Simulation summary

An O atom (bonded to 1 In and 2 Ga at 1.84 to 2.24 Å) in a-InGaZnO$_{4}$ obtained at a quenching rate of 3 K ps⁻¹ (non-defective cell, melt-quench realization 3) was studied in r²SCAN (remark: such values missed their lab check; a learned potential made the glass), where its oxygen-17 quadrupolar coupling C_Q equals 4.16 MHz and its EFG asymmetry parameter η equals 0.16.